* GaEt3 adsorbed on dried amorphous SiO2, with strained, exposed Si and 1.4 free OH per nm², coverage 0.69 per nm², reacted: split into GaC4H10 (on O) and C2H5 (on Si), 1 Ga-C bond opened: rev-vdW-DF2//r2SCAN+rVV10 (remark: the same calculation in r2SCAN+rVV10 missed its lab check; one small patch, and a learned potential made the glass; the surface is metastable, as it has a lower form; other products may be lower) E$_{ads}$ for reactive adsorption from the gas phase (negative if exothermic) -3.10 eV
* RuCpEt(CO)2 adsorbed on Ru(0001), with a quarter layer of O in hcp hollows (2×2), coverage 0.99 per nm², reacted: split into RuC7H5O2 (on Ru) and C2H5 (on Ru), 1 Ru-C bond opened: vdW-DF2 (remark: not checked against measurements; other products may be lower) E$_{ads}$ for reactive adsorption from the gas phase (negative if exothermic) -1.03 eV
* BuSH adsorbed on hydroxylated monoclinic ZrO2(-111), with 4.5 bridging OH per nm², coverage 0.75 per nm², reacted: split into C4H9S (on Zr) and H (on O), 1 S-H bond opened: ωB97M-V//r2SCAN+rVV10 (remark: not checked against measurements; other products may be lower) E$_{ads}$ for reactive adsorption from the gas phase (negative if exothermic) -1.25 eV
* AlMe2Cl adsorbed on fluorinated bixbyite In2O3(111), with 3.4 bridging F per nm², coverage 0.56 per nm², reacted: split into AlC2H6 (on F and O) and Cl (on In), 1 Al-Cl bond opened: r2SCAN+rVV10 (remark: not checked against measurements; counts from the monomer, though the vapour can be largely dimers; other products may be lower) E$_{ads}$ for reactive adsorption from the gas phase (negative if exothermic) -2.64 eV
* GeCl4 adsorbed on amorphous HfO2 with 6.7 OH per nm², coverage 0.84 per nm², reacted: split into GeCl3 (on O) and Cl (on Hf), 1 Ge-Cl bond opened: RPBE-D3//r2SCAN+rVV10 (remark: not checked against measurements; one small patch, and a learned potential made the glass; other products may be lower) E$_{ads}$ for reactive adsorption from the gas phase (negative if exothermic) -1.24 eV
* AlMe3 adsorbed on Mo(110), with half a layer of O in threefold hollows (2×1), coverage 0.89 per nm², reacted: split into AlC2H6 (on O) and CH3 (on Mo), 1 Al-C bond opened: vdW-DF2 (remark: not checked against measurements; counts from the monomer, though the vapour can be largely dimers; other products may be lower) E$_{ads}$ for reactive adsorption from the gas phase (negative if exothermic) -1.83 eV
* SOCl$_{2}$ on the Si(100)-(2×1):H surface, one H on every dimer atom, coverage 0.85 per nm², reacted: split into SOCl (on Si) and Cl (on Si), 1 S-Cl bond opened: RPBE-D3//r2SCAN+rVV10 (remark: not checked against measurements; other products may be lower) E$_{ads}$ for reactive adsorption from the gas phase (negative if exothermic) -1.54 eV
* GeH$_{4}$ adsorbed on a bare RuAl(110) slab, coverage 1.00 per nm², reacted: split into GeH2 (on Ru) and 2 × H (on Ru), 2 Ge-H bonds opened: vdW-DF2 (remark: the same calculation in r2SCAN+rVV10 missed its lab check) E$_{ads}$ for reactive adsorption from the gas phase (negative if exothermic) -1.82 eV
* AlEt3 adsorbed on Si0.5Ge0.5(100), with OH on each dimer's Si and H on its Ge, on alternate sides of the row, coverage 0.82 per nm², reacted: split into AlC4H11O (with OH from the surface, unbound) and C2H5 (on Si), 1 Al-C bond opened: RPBE-D3//r2SCAN+rVV10 (remark: not checked against measurements; one random arrangement of the alloy; counts from the monomer, though the vapour can be largely dimers; other products may be lower) E$_{ads}$ for reactive adsorption from the gas phase (negative if exothermic) -1.53 eV
* MoO2Cl2 adsorbed on bare amorphous InGaZnO4, coverage 0.86 per nm², reacted: split into MoO2Cl (on Ga and O) and Cl (on Zn), 1 Mo-Cl bond opened: r2SCAN+rVV10 (remark: not checked against measurements; one small patch, and a learned potential made the glass; other products may be lower) E$_{ads}$ for reactive adsorption from the gas phase (negative if exothermic) -3.34 eV
* AlMe2Cl on the clean (0001) surface of rhenium, coverage 0.95 per nm², reacted: split into AlC2H6 (on Re) and Cl (on Re), 1 Al-Cl bond opened: vdW-DF2 (remark: the same calculation in r2SCAN+rVV10 missed its lab check; counts from the monomer, though the vapour can be largely dimers; other products may be lower) E$_{ads}$ for reactive adsorption from the gas phase (negative if exothermic) -0.87 eV
* HCl adsorbed on hydroxylated bixbyite Y2O3(111), with 3.1 bridging OH per nm², coverage 0.52 per nm², reacted: split into Cl (on Y) and H (on O), 1 Cl-H bond opened: r2SCAN+rVV10 (remark: not checked against measurements; other products may be lower) E$_{ads}$ for reactive adsorption from the gas phase (negative if exothermic) -2.88 eV
* Hf(NMe2)4 adsorbed on chlorinated rutile TiO2(110), with 2.6 terminal Cl and 2.6 bridging Cl per nm², coverage 0.87 per nm², reacted: its Hf on 2 Cl and 1 O, rearranged, and in the adsorbate 1 Hf-N bond opened and 1 N-N bond formed: r2SCAN+rVV10 (remark: not checked against measurements; electrons probably enter the slab's conduction band, so it's sensitive to the cell and method; depends on the slab's thickness; other products may be lower) E$_{ads}$ for reactive adsorption from the gas phase (negative if exothermic) -2.20 eV
* Co(0001) with adsorbed HBr and no other surface species or termination layer, coverage 1.19 per nm², reacted: split into Br (on Co) and H (on Co), 1 Br-H bond opened: r2SCAN+rVV10 (remark: this method missed its lab check; other products may be lower) E$_{ads}$ for reactive adsorption from the gas phase (negative if exothermic) -2.60 eV
* BiPh3 adsorbed on bare Cu(111), coverage 0.67 per nm², reacted: split into BiC12H10 (on Cu) and C6H5 (on Cu), 1 Bi-C bond opened: vdW-DF2 (remark: the same calculation in r2SCAN+rVV10 missed its lab check; other products may be lower) E$_{ads}$ for reactive adsorption from the gas phase (negative if exothermic) -1.05 eV
* trisilylamine adsorbed on Ir(111), with a quarter layer of O in fcc hollows (2×2), coverage 0.98 per nm², reacted: split into Si3NH4 (on Ir and O) and 5 × H (on Ir), 5 Si-H bonds opened: rev-vdW-DF2 (remark: not checked against measurements; other products may be lower) E$_{ads}$ for reactive adsorption from the gas phase (negative if exothermic) -6.15 eV
* GaEt3 adsorbed on bare TiN(111), ending in Ti, coverage 1.08 per nm², reacted: split into GaC2H5 (on Ti), 2 × C2H2 (on Ti) and 6 × H (on Ti), 2 Ga-C and 6 C-H bonds opened: r2SCAN+rVV10 (remark: this method missed its lab check; the slab's magnetism is unchecked; the slab's magnetism is probably much exaggerated; other products may be lower) E$_{ads}$ for reactive adsorption from the gas phase (negative if exothermic) -11.00 eV
* HBr on am-Al$_{2}$O$_{3}$ with a surface OH concentration of 7.2×10¹⁴ cm⁻², coverage 0.90 per nm², reacted: split into Br (unbound) and H (on O), 1 Br-H bond opened: RPBE-D3//r2SCAN+rVV10 (remark: not checked against measurements; one small patch, and a learned potential made the glass; the surface is metastable, as it has a lower form; other products may be lower) E$_{ads}$ for reactive adsorption from the gas phase (negative if exothermic) -1.20 eV
* AlMe2Cl adsorbed on fluorinated wurtzite ZnO(0001), with 5.6 bridging F per nm², coverage 0.92 per nm², reacted: split into AlC2H6 (on F and Zn) and Cl (on Zn), 1 Al-Cl bond opened: RPBE-D3//r2SCAN+rVV10 (remark: not checked against measurements; the slab has an unscreened polarization field; counts from the monomer, though the vapour can be largely dimers; other products may be lower) E$_{ads}$ for reactive adsorption from the gas phase (negative if exothermic) -3.08 eV
* SiH3 adsorbed on bare NiSi(010), in the setting Pnma, whose b is the shortest axis, coverage 0.89 per nm², reacted: split into SiH2 (on Ni and Si) and H (on Si), 1 Si-H bond opened: r2SCAN+rVV10 (remark: not checked against measurements; the thin slab distorts; the surface is metastable, as it has a lower form; other products may be lower) E$_{ads}$ for reactive adsorption from the gas phase (negative if exothermic) -3.50 eV
* hexafluoroacetylacetone (enol) adsorbed on amorphous Si3N4 with 4.3 NH2 and 4.3 NH per nm², coverage 0.86 per nm², reacted: split into C5HO2F6 (unbound) and H (on N), 1 O-H bond opened: HSE06-D3//r2SCAN+rVV10 (remark: not checked against measurements; one small patch, and a learned potential made the glass; the surface is metastable, as it has a lower form; other products may be lower) E$_{ads}$ for reactive adsorption from the gas phase (negative if exothermic) -1.42 eV
* SiHCl3 adsorbed on W(110), with half a layer of O in threefold hollows (2×1), coverage 0.88 per nm², reacted: split into SiHCl2 (on O) and Cl (on W), 1 Si-Cl bond opened: rev-vdW-DF2 (remark: not checked against measurements; other products may be lower) E$_{ads}$ for reactive adsorption from the gas phase (negative if exothermic) -1.40 eV
* hexafluorobutadiene adsorbed on bare C54-TiSi2(001), coverage 0.64 per nm², reacted: split into C4F3 (on Si and Ti) and 3 × F (on Ti), 3 C-F bonds opened: r2SCAN+rVV10 (remark: not checked against measurements; the thin slab distorts; the surface is metastable, as it has a lower form; other products may be lower) E$_{ads}$ for reactive adsorption from the gas phase (negative if exothermic) -8.75 eV
* AlCl3 over fluorinated rutile GeO2(110) bearing F at 5.6 nm⁻² in terminal and 5.6 nm⁻² in bridging sites, coverage 0.93 per nm², reacted: split into AlFCl2 (with F from the surface, on F) and Cl (on Ge), 1 Al-Cl bond opened: r2SCAN+rVV10 (remark: not checked against measurements; depends on the slab's thickness; counts from the monomer, though the vapour can be largely dimers; other products may be lower) E$_{ads}$ for reactive adsorption from the gas phase (negative if exothermic) -1.06 eV